First-principles data

With band alignment (HSE06, as a correction to r2SCAN+rVV10), we obtain for the half-Heusler TiPtSn(1 1 1) surface (remark: from the mean of two faces 0.5 eV apart) a minimum band offset relative to CdTe (HSE06) of -1.34 eV, a HSE06 valence band offset (hole barrier) from CdTe at the most stable surface of -1.34 eV and a ΔEc relative to CdTe (HSE06, most stable surface) of 1.08 eV.